Relaxed structures from a DFT study of interstitial B at the Si core of the basal 30° Shockley partial in SiC (P63mc)

They can include metastable forms and reference structures, such as a clean host or a free molecule. Learned potentials proposed many of the starting structures, and made any amorphous part.

The defect in the perfect supercell (BC448Si448, charge -1), relaxed in r2SCAN:
897
Lattice="18.6574 -20.1532 -1.5388 18.6574 20.1532 1.5388 0 0 12.3107" pbc="T T T"
Si 17.762 -17.627 0.002
C 17.766 -15.734 -0.003
Si 15.988 -15.114 -0.001
Si 21.317 -15.104 -0.004
C 15.99 -13.225 0
C 21.321 -13.219 -0.001
Si 14.214 -12.595 0
Si 19.543 -12.589 0
Si 24.878 -12.586 -0.001
C 14.215 -10.701 0.001
C 19.546 -10.696 0.001
C 24.878 -10.695 0
Si 10.662 -10.081 0.001
Si 15.991 -10.075 0.001
Si 21.322 -10.072 0.001
Si 26.655 -10.072 0
C 10.661 -8.193 0
C 15.991 -8.187 0
C 21.322 -8.185 0
C 26.654 -8.185 -0.001
Si 7.111 -7.572 0
Si 12.437 -7.559 0
Si 17.767 -7.556 0
Si 23.099 -7.554 -0.001
Si 28.431 -7.556 -0.001
C 7.113 -5.681 -0.002
C 12.435 -5.664 -0.001
C 17.766 -5.662 -0.002
C 23.098 -5.66 -0.002
C 28.43 -5.661 -0.001
Si 5.336 -5.073 -0.012
Si 10.657 -5.042 0
Si 15.989 -5.039 -0.001
Si 21.321 -5.038 -0.002
Si 26.653 -5.038 -0.001
Si 31.984 -5.039 -0.001
C 5.353 -3.202 -0.039
C 10.653 -3.152 0.001
C 15.989 -3.151 -0.001
C 31.985 -3.15 0
C 21.322 -3.15 -0.001
C 26.654 -3.15 0
Si 8.869 -2.53 0.009
Si 14.212 -2.52 0
Si 19.544 -2.519 0
Si 24.877 -2.519 0
Si 30.209 -2.519 0
C 8.863 -0.627 0.009
C 14.213 -0.625 0.001
C 19.545 -0.625 0
C 24.878 -0.625 0.001
C 30.21 -0.625 0.002
C 35.539 -0.624 0.002
Si 10.656 -0.001 0.005
Si 15.991 -0.001 0
Si 21.323 -0.002 0
Si 26.655 -0.002 0.001
Si 31.988 -0.001 0.002
Si 3.597 -2.554 0.07
C 3.61 -0.626 0.086
Si 18.651 -20.148 1.549
C 18.655 -18.26 1.541
Si 20.425 -17.618 1.549
C 15.102 -15.74 1.538
C 20.429 -15.729 1.537
Si 18.65 -15.108 1.537
C 13.326 -13.228 1.539
C 18.655 -13.221 1.539
C 23.988 -13.217 1.538
Si 16.877 -12.593 1.539
Si 22.21 -12.587 1.538
C 11.55 -10.704 1.54
C 16.88 -10.699 1.54
C 22.212 -10.695 1.539
Si 13.326 -10.078 1.54
Si 18.657 -10.073 1.54
Si 23.989 -10.071 1.539
C 7.998 -8.201 1.539
C 13.326 -8.189 1.539
C 18.656 -8.186 1.539
C 23.988 -8.184 1.538
C 29.319 -8.187 1.538
Si 9.771 -7.563 1.539
Si 15.102 -7.557 1.538
Si 20.433 -7.555 1.538
Si 25.765 -7.555 1.538
C 9.77 -5.668 1.537
C 15.1 -5.663 1.537
C 20.432 -5.661 1.537
C 25.764 -5.661 1.537
C 31.096 -5.663 1.538
Si 7.991 -5.044 1.538
Si 13.323 -5.04 1.538
Si 18.655 -5.038 1.537
Si 23.987 -5.037 1.537
Si 29.319 -5.038 1.538
C 7.97 -3.154 1.539
C 13.322 -3.151 1.538
C 18.655 -3.15 1.538
C 23.988 -3.149 1.539
C 29.32 -3.15 1.539
Si 6.134 -2.559 1.541
Si 11.544 -2.522 1.538
Si 16.878 -2.519 1.538
Si 22.211 -2.519 1.538
Si 27.543 -2.519 1.539
Si 32.873 -2.519 1.54
B 4.457 -1.064 1.544
C 0.865 -0.635 1.543
C 6.134 -0.631 1.542
C 11.544 -0.627 1.539
C 16.879 -0.625 1.539
C 22.212 -0.625 1.539
C 27.544 -0.625 1.54
C 32.875 -0.625 1.542
Si 7.988 0.025 1.535
Si 13.322 0 1.539
Si 18.656 -0.001 1.539
Si 23.988 -0.001 1.539
Si 29.32 -0.001 1.54
Si 34.649 0.002 1.542
Si 2.552 0.092 1.549
C 2.66 1.926 1.54
C 7.99 1.9 1.539
C 13.325 1.887 1.537
C 18.656 1.886 1.538
C 23.988 1.886 1.539
C 29.319 1.886 1.54
C 34.649 1.889 1.541
Si 4.438 2.546 1.536
Si 9.775 2.525 1.538
Si 15.102 2.518 1.537
Si 20.433 2.517 1.538
Si 25.765 2.516 1.539
Si 31.095 2.518 1.54
C 4.439 4.427 1.534
C 9.769 4.418 1.534
C 15.101 4.412 1.536
C 20.432 4.411 1.537
C 25.764 4.41 1.538
C 31.095 4.412 1.538
Si 7.997 5.049 1.534
Si 13.325 5.037 1.536
Si 18.655 5.034 1.537
Si 23.987 5.033 1.538
Si 29.318 5.035 1.538
C 7.996 6.934 1.537
C 13.326 6.926 1.538
C 18.656 6.922 1.538
C 23.988 6.92 1.538
C 29.319 6.923 1.539
Si 11.551 7.56 1.538
Si 16.88 7.555 1.538
Si 22.211 7.552 1.538
Si 27.542 7.553 1.539
C 16.88 9.449 1.539
C 22.212 9.445 1.539
C 27.543 9.446 1.539
C 11.551 9.454 1.539
Si 13.328 10.077 1.539
Si 18.657 10.07 1.539
Si 23.989 10.067 1.539
C 13.328 11.965 1.538
C 18.656 11.958 1.538
C 23.989 11.954 1.538
Si 15.105 12.594 1.538
Si 20.434 12.583 1.536
C 15.104 14.49 1.538
C 20.43 14.474 1.532
Si 18.657 15.106 1.536
C 18.652 16.998 1.536
Si 16.88 17.632 1.537
Si 3.6 -2.555 3.007
C 3.607 -0.627 3.004
Si 17.763 -17.629 3.081
C 17.766 -15.736 3.076
Si 15.989 -15.115 3.077
Si 21.318 -15.104 3.077
C 15.991 -13.226 3.078
C 21.321 -13.219 3.077
Si 14.214 -12.595 3.078
Si 19.544 -12.589 3.078
Si 24.878 -12.587 3.077
C 14.215 -10.701 3.079
C 19.546 -10.697 3.079
C 24.878 -10.695 3.078
Si 10.662 -10.081 3.079
Si 15.991 -10.076 3.079
Si 21.323 -10.072 3.078
Si 26.655 -10.072 3.078
C 10.661 -8.193 3.078
C 15.991 -8.188 3.078
C 21.322 -8.185 3.077
C 26.654 -8.185 3.077
Si 7.111 -7.572 3.077
Si 12.437 -7.559 3.078
Si 17.767 -7.556 3.077
Si 23.099 -7.554 3.077
Si 28.431 -7.556 3.077
C 7.113 -5.682 3.077
C 12.435 -5.664 3.076
C 17.766 -5.662 3.076
C 23.098 -5.66 3.076
C 28.43 -5.661 3.077
Si 5.337 -5.075 3.089
Si 10.657 -5.042 3.075
Si 15.989 -5.039 3.076
Si 21.321 -5.038 3.076
Si 26.653 -5.038 3.076
Si 31.984 -5.039 3.077
C 5.355 -3.206 3.119
C 10.653 -3.151 3.076
C 15.989 -3.151 3.077
C 31.985 -3.151 3.079
C 21.322 -3.15 3.077
C 26.654 -3.15 3.078
Si 8.869 -2.529 3.068
Si 14.212 -2.52 3.077
Si 19.544 -2.519 3.077
Si 24.877 -2.519 3.078
Si 30.209 -2.519 3.078
C 8.859 -0.626 3.069
C 14.213 -0.625 3.077
C 19.545 -0.625 3.078
C 24.878 -0.625 3.078
C 30.21 -0.625 3.08
C 35.539 -0.623 3.083
Si 10.655 -0.001 3.072
Si 15.991 -0.002 3.077
Si 21.323 -0.002 3.078
Si 26.656 -0.002 3.079
Si 31.987 -0.001 3.081
C 5.335 1.927 3.083
C 10.658 1.888 3.075
C 15.991 1.887 3.076
C 21.322 1.886 3.077
C 26.654 1.886 3.078
C 31.984 1.888 3.08
Si 7.127 2.541 3.081
Si 12.438 2.516 3.076
Si 17.768 2.516 3.076
Si 23.099 2.515 3.077
Si 28.431 2.516 3.079
Si 33.762 2.518 3.08
C 7.106 4.427 3.074
C 12.435 4.412 3.074
C 17.766 4.411 3.076
C 23.098 4.41 3.076
C 28.43 4.411 3.077
Si 10.66 5.041 3.075
Si 15.99 5.036 3.075
Si 21.321 5.033 3.076
Si 26.653 5.033 3.077
Si 31.982 5.037 3.077
Si 5.329 5.052 3.075
C 10.661 6.929 3.076
C 15.991 6.924 3.077
C 21.322 6.921 3.077
C 26.653 6.921 3.078
Si 8.886 7.563 3.077
Si 14.215 7.557 3.076
Si 19.545 7.553 3.077
Si 24.876 7.551 3.078
Si 30.206 7.555 3.078
C 19.546 9.446 3.078
C 24.878 9.444 3.079
C 8.886 9.456 3.078
C 14.216 9.451 3.078
Si 10.663 10.079 3.078
Si 15.992 10.074 3.078
Si 21.323 10.068 3.078
Si 26.654 10.067 3.078
C 15.992 11.963 3.078
C 21.322 11.955 3.078
Si 12.439 12.596 3.077
Si 17.769 12.591 3.078
Si 23.099 12.583 3.078
C 17.769 14.486 3.077
C 23.099 14.476 3.077
Si 15.993 15.113 3.077
Si 21.31 15.084 3.076
C 15.993 17.003 3.079
C 21.28 16.956 3.078
Si 19.534 17.61 3.079
Si 5.395 0.089 3.174
C 18.661 -18.264 4.617
Si 20.437 -17.631 4.621
C 15.102 -15.74 4.615
C 20.431 -15.736 4.613
Si 18.654 -15.112 4.615
C 13.326 -13.228 4.617
C 18.657 -13.223 4.616
C 23.989 -13.218 4.616
Si 16.879 -12.594 4.617
Si 22.211 -12.589 4.616
C 11.55 -10.704 4.618
C 16.881 -10.7 4.617
C 22.212 -10.696 4.617
Si 13.326 -10.078 4.617
Si 18.657 -10.074 4.617
Si 23.989 -10.071 4.617
C 7.998 -8.197 4.618
C 13.326 -8.189 4.616
C 18.656 -8.186 4.616
C 23.988 -8.184 4.616
C 29.32 -8.186 4.616
Si 9.773 -7.563 4.617
Si 15.102 -7.558 4.616
Si 20.433 -7.555 4.616
Si 25.765 -7.555 4.616
C 9.773 -5.668 4.616
C 15.101 -5.663 4.615
C 20.432 -5.661 4.615
C 25.764 -5.661 4.615
C 31.096 -5.663 4.616
Si 7.997 -5.048 4.615
Si 13.324 -5.04 4.615
Si 18.655 -5.038 4.615
Si 23.987 -5.037 4.615
Si 29.319 -5.038 4.616
C 8.002 -3.155 4.621
C 13.323 -3.151 4.615
C 18.655 -3.15 4.616
C 23.988 -3.149 4.616
C 29.32 -3.15 4.617
Si 6.226 -2.546 4.627
Si 11.544 -2.522 4.614
Si 16.878 -2.519 4.616
Si 22.21 -2.519 4.616
Si 27.543 -2.519 4.617
Si 32.874 -2.519 4.619
C 0.91 -0.627 4.606
C 6.234 -0.636 4.64
C 11.541 -0.626 4.613
C 16.879 -0.625 4.616
C 22.211 -0.625 4.617
C 27.544 -0.625 4.618
C 32.875 -0.625 4.62
Si 2.664 0.027 4.615
Si 8.008 0.005 4.626
Si 13.322 -0.001 4.614
Si 18.656 -0.001 4.616
Si 23.988 -0.002 4.617
Si 29.321 -0.001 4.619
Si 34.65 0.001 4.622
C 2.672 1.9 4.614
C 7.998 1.892 4.617
C 13.325 1.887 4.615
C 18.657 1.886 4.615
C 23.988 1.886 4.617
C 29.319 1.886 4.618
C 34.649 1.888 4.62
Si 4.436 2.548 4.632
Si 9.775 2.524 4.615
Si 15.102 2.518 4.615
Si 20.433 2.517 4.616
Si 25.764 2.517 4.617
Si 31.095 2.518 4.618
C 4.439 4.43 4.614
C 9.771 4.417 4.613
C 15.101 4.412 4.614
C 20.432 4.411 4.615
C 25.764 4.41 4.616
C 31.095 4.412 4.616
Si 7.997 5.046 4.615
Si 13.325 5.037 4.614
Si 18.655 5.034 4.615
Si 23.987 5.033 4.615
Si 29.318 5.035 4.616
C 7.996 6.933 4.616
C 13.326 6.926 4.615
C 18.656 6.922 4.616
C 23.987 6.92 4.616
C 29.319 6.923 4.617
Si 11.551 7.56 4.615
Si 16.88 7.555 4.616
Si 22.211 7.551 4.616
Si 27.542 7.553 4.617
C 16.88 9.449 4.617
C 22.212 9.444 4.617
C 27.543 9.446 4.618
C 11.551 9.454 4.617
Si 13.328 10.076 4.617
Si 18.658 10.071 4.617
Si 23.989 10.067 4.617
C 13.328 11.965 4.616
C 18.656 11.958 4.617
C 23.989 11.954 4.618
Si 15.105 12.594 4.616
Si 20.434 12.583 4.619
C 15.104 14.49 4.616
C 20.431 14.474 4.62
Si 18.657 15.107 4.617
C 18.652 16.999 4.621
Si 16.879 17.632 4.62
Si 3.557 -2.529 6.142
C 3.565 -0.624 6.139
C 21.338 17.001 6.136
Si 19.563 17.624 6.149
Si 17.768 -17.633 6.157
C 17.767 -15.738 6.153
Si 15.99 -15.116 6.154
Si 21.32 -15.11 6.152
C 15.991 -13.227 6.155
C 21.322 -13.222 6.154
Si 14.214 -12.596 6.156
Si 19.545 -12.591 6.155
Si 24.879 -12.587 6.154
C 14.216 -10.701 6.156
C 19.546 -10.697 6.156
C 24.878 -10.695 6.156
Si 10.662 -10.081 6.156
Si 15.992 -10.076 6.156
Si 21.323 -10.072 6.156
Si 26.655 -10.072 6.155
C 10.662 -8.192 6.156
C 15.991 -8.188 6.155
C 21.322 -8.185 6.155
C 26.654 -8.185 6.155
Si 7.108 -7.566 6.155
Si 12.438 -7.56 6.155
Si 17.767 -7.556 6.155
Si 23.099 -7.554 6.155
Si 28.431 -7.556 6.155
C 7.107 -5.669 6.154
C 12.437 -5.665 6.154
C 17.766 -5.662 6.154
C 23.098 -5.66 6.154
C 28.43 -5.661 6.154
Si 5.329 -5.05 6.155
Si 10.661 -5.043 6.154
Si 15.989 -5.039 6.154
Si 21.321 -5.037 6.154
Si 26.653 -5.038 6.154
Si 31.985 -5.039 6.155
C 5.333 -3.157 6.161
C 10.663 -3.154 6.156
C 15.99 -3.15 6.154
C 31.986 -3.151 6.157
C 21.321 -3.15 6.155
C 26.654 -3.15 6.155
Si 8.889 -2.523 6.156
Si 14.213 -2.52 6.154
Si 19.544 -2.519 6.155
Si 24.877 -2.519 6.155
Si 30.209 -2.519 6.156
C 8.891 -0.626 6.159
C 14.212 -0.625 6.154
C 19.545 -0.625 6.155
C 24.878 -0.625 6.156
C 30.211 -0.624 6.158
C 35.552 -0.624 6.155
Si 0.015 0 6.157
Si 5.338 0.005 6.17
Si 10.666 0 6.157
Si 15.991 -0.001 6.154
Si 21.323 -0.002 6.155
Si 26.655 -0.002 6.156
Si 31.989 -0.001 6.159
C 5.334 1.893 6.155
C 10.663 1.889 6.154
C 15.991 1.887 6.154
C 21.322 1.886 6.155
C 26.653 1.886 6.156
C 31.985 1.888 6.158
Si 7.113 2.522 6.157
Si 12.44 2.518 6.154
Si 17.768 2.516 6.154
Si 23.099 2.515 6.155
Si 28.431 2.516 6.156
Si 33.762 2.516 6.158
C 7.105 4.418 6.151
C 12.436 4.414 6.152
C 17.766 4.411 6.153
C 23.098 4.41 6.154
C 28.429 4.411 6.155
Si 5.33 5.049 6.154
Si 10.661 5.04 6.153
Si 15.99 5.036 6.153
Si 21.321 5.034 6.154
Si 26.652 5.034 6.155
Si 31.983 5.036 6.155
C 10.662 6.929 6.154
C 15.991 6.924 6.154
C 21.322 6.921 6.155
C 26.653 6.921 6.156
Si 8.886 7.562 6.155
Si 14.215 7.557 6.154
Si 19.545 7.553 6.155
Si 24.876 7.551 6.155
Si 30.207 7.555 6.156
C 19.545 9.446 6.156
C 24.878 9.444 6.157
C 8.886 9.456 6.156
C 14.216 9.451 6.156
Si 10.663 10.079 6.155
Si 15.993 10.075 6.156
Si 21.323 10.068 6.157
Si 26.654 10.069 6.157
C 15.992 11.963 6.155
C 21.322 11.953 6.157
Si 12.439 12.596 6.155
Si 17.769 12.592 6.156
Si 23.098 12.581 6.158
C 17.768 14.487 6.156
C 23.097 14.47 6.16
Si 15.993 15.113 6.155
Si 21.326 15.111 6.152
C 15.992 17.002 6.158
C 18.661 -18.264 7.698
Si 20.435 -17.634 7.691
C 15.102 -15.74 7.692
C 20.432 -15.737 7.69
Si 18.654 -15.112 7.691
C 13.326 -13.228 7.694
C 18.657 -13.223 7.694
C 23.989 -13.218 7.692
Si 16.879 -12.594 7.694
Si 22.211 -12.588 7.692
C 11.551 -10.704 7.695
C 16.881 -10.7 7.695
C 22.212 -10.696 7.695
Si 13.327 -10.078 7.695
Si 18.657 -10.074 7.695
Si 23.989 -10.072 7.694
C 7.997 -8.194 7.694
C 13.326 -8.19 7.694
C 18.656 -8.186 7.694
C 23.988 -8.184 7.694
C 29.319 -8.187 7.694
Si 9.772 -7.562 7.694
Si 15.102 -7.558 7.694
Si 20.433 -7.555 7.694
Si 25.765 -7.555 7.693
C 9.772 -5.667 7.693
C 15.102 -5.663 7.693
C 20.432 -5.661 7.692
C 25.764 -5.661 7.693
C 31.095 -5.663 7.693
Si 7.996 -5.044 7.693
Si 13.326 -5.04 7.693
Si 18.655 -5.038 7.693
Si 23.987 -5.037 7.693
Si 29.319 -5.038 7.693
C 7.997 -3.152 7.694
C 13.327 -3.152 7.694
C 18.655 -3.15 7.694
C 23.988 -3.149 7.694
C 29.32 -3.15 7.694
Si 6.219 -2.526 7.695
Si 11.552 -2.521 7.694
Si 16.878 -2.519 7.694
Si 22.21 -2.519 7.694
Si 27.543 -2.519 7.694
Si 32.877 -2.519 7.695
C 0.899 -0.627 7.698
C 6.224 -0.627 7.697
C 11.552 -0.626 7.694
C 16.878 -0.625 7.694
C 22.211 -0.625 7.694
C 27.544 -0.625 7.695
C 32.881 -0.625 7.697
Si 2.666 0.003 7.698
Si 8 0.003 7.695
Si 13.327 0 7.694
Si 18.655 -0.001 7.694
Si 23.988 -0.001 7.695
Si 29.32 -0.001 7.696
Si 34.659 0.001 7.697
C 2.671 1.889 7.695
C 7.999 1.89 7.693
C 13.328 1.888 7.693
C 18.656 1.886 7.693
C 23.988 1.886 7.694
C 29.319 1.886 7.695
C 34.653 1.888 7.696
Si 4.442 2.529 7.692
Si 9.775 2.522 7.693
Si 15.103 2.518 7.692
Si 20.433 2.517 7.693
Si 25.764 2.517 7.694
Si 31.095 2.518 7.695
C 4.44 4.421 7.69
C 9.771 4.416 7.69
C 15.102 4.413 7.692
C 20.432 4.411 7.693
C 25.764 4.41 7.693
C 31.094 4.413 7.693
Si 7.996 5.043 7.69
Si 13.326 5.037 7.691
Si 18.655 5.034 7.692
Si 23.987 5.033 7.693
Si 29.318 5.035 7.694
C 7.996 6.931 7.692
C 13.326 6.926 7.693
C 18.656 6.923 7.694
C 23.987 6.921 7.694
C 29.319 6.923 7.694
Si 11.551 7.56 7.693
Si 16.88 7.556 7.693
Si 22.211 7.552 7.694
Si 27.542 7.553 7.695
C 16.881 9.45 7.695
C 22.212 9.445 7.695
C 27.543 9.446 7.696
C 11.551 9.454 7.694
Si 13.329 10.077 7.694
Si 18.659 10.072 7.695
Si 23.99 10.068 7.696
C 13.328 11.965 7.694
C 18.658 11.961 7.694
C 23.99 11.955 7.696
Si 15.105 12.595 7.694
Si 20.436 12.591 7.694
C 15.104 14.49 7.694
C 20.436 14.487 7.693
Si 18.66 15.111 7.693
C 18.665 17.002 7.692
Si 16.888 17.633 7.694
Si 17.764 -17.629 9.232
C 17.766 -15.736 9.23
Si 15.989 -15.115 9.231
Si 21.318 -15.104 9.226
C 15.991 -13.226 9.233
C 21.321 -13.219 9.231
Si 14.214 -12.595 9.233
Si 19.544 -12.589 9.232
Si 24.878 -12.587 9.231
C 14.215 -10.701 9.234
C 19.546 -10.696 9.234
C 24.878 -10.695 9.233
Si 10.662 -10.081 9.234
Si 15.991 -10.076 9.234
Si 21.323 -10.072 9.233
Si 26.655 -10.072 9.233
C 10.662 -8.192 9.233
C 15.991 -8.188 9.233
C 21.322 -8.185 9.232
C 26.654 -8.185 9.232
Si 7.108 -7.565 9.233
Si 12.438 -7.56 9.233
Si 17.767 -7.556 9.232
Si 23.099 -7.554 9.232
Si 28.431 -7.556 9.232
C 7.107 -5.669 9.231
C 12.437 -5.665 9.231
C 17.766 -5.662 9.232
C 23.098 -5.66 9.231
C 28.43 -5.661 9.232
Si 5.329 -5.05 9.231
Si 10.66 -5.043 9.232
Si 15.989 -5.039 9.232
Si 21.321 -5.038 9.231
Si 26.653 -5.038 9.232
Si 31.985 -5.039 9.232
C 5.333 -3.158 9.228
C 10.663 -3.153 9.231
C 15.99 -3.151 9.233
C 31.986 -3.151 9.232
C 21.321 -3.15 9.232
C 26.654 -3.15 9.233
Si 3.557 -2.53 9.247
Si 8.889 -2.523 9.232
Si 14.213 -2.519 9.233
Si 19.544 -2.519 9.232
Si 24.877 -2.519 9.233
Si 30.209 -2.519 9.233
C 8.891 -0.625 9.232
C 14.213 -0.625 9.235
C 19.545 -0.625 9.233
C 24.878 -0.625 9.234
C 30.211 -0.625 9.234
C 35.553 -0.623 9.24
Si 0.017 0.001 9.239
Si 5.338 0.004 9.223
Si 10.667 0 9.232
Si 15.991 -0.001 9.234
Si 21.323 -0.002 9.233
Si 26.655 -0.002 9.234
Si 31.989 -0.001 9.234
C 5.334 1.894 9.233
C 10.664 1.889 9.231
C 15.991 1.887 9.232
C 21.322 1.886 9.232
C 26.653 1.886 9.233
C 31.985 1.888 9.234
Si 7.114 2.524 9.228
Si 12.441 2.517 9.231
Si 17.768 2.516 9.232
Si 23.099 2.515 9.233
Si 28.431 2.516 9.234
Si 33.763 2.517 9.233
C 7.105 4.419 9.228
C 12.436 4.413 9.23
C 17.767 4.411 9.231
C 23.098 4.41 9.232
C 28.429 4.411 9.232
Si 5.33 5.049 9.226
Si 10.661 5.04 9.229
Si 15.99 5.036 9.231
Si 21.321 5.033 9.232
Si 26.652 5.033 9.232
Si 31.983 5.036 9.232
C 10.662 6.929 9.231
C 15.991 6.925 9.232
C 21.322 6.921 9.232
C 26.653 6.921 9.233
Si 8.886 7.562 9.231
Si 14.215 7.557 9.232
Si 19.545 7.553 9.232
Si 24.877 7.551 9.233
Si 30.207 7.555 9.233
C 19.546 9.448 9.233
C 24.878 9.444 9.234
C 8.886 9.456 9.233
C 14.216 9.451 9.233
Si 10.663 10.079 9.233
Si 15.993 10.075 9.233
Si 21.323 10.071 9.234
Si 26.654 10.07 9.234
C 15.993 11.964 9.233
C 21.323 11.959 9.233
Si 12.439 12.596 9.232
Si 17.77 12.594 9.233
Si 23.1 12.588 9.233
C 17.771 14.489 9.232
C 23.099 14.482 9.232
Si 15.995 15.114 9.232
Si 21.324 15.112 9.232
C 15.998 17.004 9.234
C 21.33 17.005 9.233
Si 19.553 17.629 9.234
C 3.566 -0.625 9.255
C 18.657 -18.26 10.774
Si 20.427 -17.613 10.762
C 15.102 -15.74 10.77
C 20.429 -15.727 10.766
Si 18.65 -15.107 10.768
C 13.326 -13.228 10.772
C 18.655 -13.22 10.772
C 23.988 -13.217 10.77
Si 16.877 -12.592 10.772
Si 22.21 -12.588 10.77
C 11.55 -10.704 10.773
C 16.88 -10.699 10.773
C 22.212 -10.696 10.772
Si 13.326 -10.078 10.773
Si 18.657 -10.073 10.773
Si 23.989 -10.071 10.772
C 7.998 -8.197 10.771
C 13.326 -8.189 10.772
C 18.656 -8.185 10.772
C 23.988 -8.184 10.771
C 29.319 -8.186 10.771
Si 9.773 -7.563 10.771
Si 15.102 -7.558 10.771
Si 20.433 -7.555 10.771
Si 25.765 -7.555 10.771
C 9.773 -5.668 10.77
C 15.101 -5.663 10.77
C 20.432 -5.661 10.77
C 25.764 -5.661 10.77
C 31.096 -5.663 10.77
Si 7.996 -5.047 10.771
Si 13.324 -5.04 10.771
Si 18.655 -5.038 10.77
Si 23.987 -5.037 10.77
Si 29.319 -5.038 10.771
C 8.002 -3.154 10.767
C 13.323 -3.151 10.772
C 18.655 -3.15 10.771
C 23.988 -3.149 10.771
C 29.32 -3.15 10.772
Si 6.226 -2.545 10.762
Si 11.545 -2.521 10.774
Si 16.878 -2.519 10.772
Si 22.21 -2.519 10.771
Si 27.543 -2.519 10.772
Si 32.874 -2.519 10.771
C 0.912 -0.627 10.793
C 6.235 -0.636 10.751
C 11.542 -0.626 10.776
C 16.879 -0.625 10.772
C 22.211 -0.625 10.772
C 27.544 -0.625 10.773
C 32.876 -0.625 10.773
Si 2.668 0.026 10.776
Si 8.009 0.006 10.766
Si 13.322 0 10.774
Si 18.656 -0.001 10.772
Si 23.988 -0.002 10.772
Si 29.321 -0.001 10.773
Si 34.65 0.002 10.773
C 2.672 1.9 10.777
C 8 1.893 10.768
C 13.326 1.887 10.771
C 18.657 1.886 10.771
C 23.988 1.886 10.772
C 29.319 1.886 10.773
C 34.65 1.888 10.773
Si 4.437 2.547 10.758
Si 9.776 2.524 10.767
Si 15.102 2.518 10.771
Si 20.433 2.517 10.771
Si 25.764 2.516 10.772
Si 31.095 2.518 10.773
C 4.439 4.43 10.764
C 9.771 4.417 10.768
C 15.101 4.413 10.769
C 20.432 4.411 10.77
C 25.764 4.41 10.771
C 31.095 4.413 10.771
Si 7.997 5.046 10.765
Si 13.325 5.037 10.769
Si 18.655 5.034 10.77
Si 23.987 5.033 10.771
Si 29.318 5.035 10.771
C 7.996 6.933 10.769
C 13.326 6.926 10.77
C 18.656 6.923 10.771
C 23.988 6.92 10.771
C 29.319 6.923 10.772
Si 11.551 7.56 10.77
Si 16.88 7.556 10.771
Si 22.211 7.552 10.771
Si 27.542 7.553 10.772
C 16.881 9.45 10.772
C 22.212 9.445 10.772
C 27.543 9.447 10.772
C 11.551 9.454 10.772
Si 13.328 10.077 10.772
Si 18.659 10.073 10.772
Si 23.99 10.068 10.772
C 13.328 11.965 10.771
C 18.658 11.961 10.772
C 23.99 11.955 10.771
Si 15.105 12.595 10.771
Si 20.436 12.591 10.771
C 15.104 14.49 10.77
C 20.436 14.487 10.771
Si 18.66 15.112 10.772
C 18.665 17.003 10.776
Si 16.888 17.633 10.775
Si 5.403 0.091 12.219
Si 37.307 0.004 12.308
C 5.335 1.927 12.304
C 10.658 1.888 12.31
C 15.991 1.887 12.31
C 21.322 1.886 12.31
C 26.654 1.886 12.311
C 31.984 1.888 12.312
Si 7.125 2.536 12.303
Si 12.438 2.517 12.309
Si 17.768 2.516 12.31
Si 23.099 2.515 12.31
Si 28.431 2.516 12.311
Si 33.761 2.517 12.312
C 7.106 4.425 12.305
C 12.435 4.413 12.307
C 17.766 4.411 12.309
C 23.098 4.41 12.309
C 28.429 4.411 12.31
Si 10.661 5.041 12.306
Si 15.99 5.036 12.308
Si 21.321 5.034 12.309
Si 26.652 5.033 12.31
Si 31.982 5.037 12.31
Si 5.329 5.051 12.304
C 10.661 6.929 12.309
C 15.991 6.924 12.309
C 21.322 6.921 12.31
C 26.653 6.921 12.31
Si 8.886 7.563 12.309
Si 14.215 7.557 12.309
Si 19.545 7.553 12.31
Si 24.876 7.551 12.31
Si 30.206 7.555 12.311
C 19.546 9.446 12.311
C 24.878 9.444 12.311
C 8.886 9.456 12.311
C 14.216 9.451 12.311
Si 10.663 10.079 12.311
Si 15.992 10.075 12.311
Si 21.323 10.068 12.31
Si 26.654 10.069 12.311
C 15.992 11.963 12.31
C 21.322 11.953 12.309
Si 12.439 12.596 12.31
Si 17.769 12.592 12.31
Si 23.098 12.582 12.308
C 17.768 14.487 12.308
C 23.097 14.471 12.304
Si 15.993 15.113 12.309
Si 21.325 15.111 12.312
C 15.993 17.002 12.31
C 21.337 17.001 12.33
Si 19.563 17.624 12.32
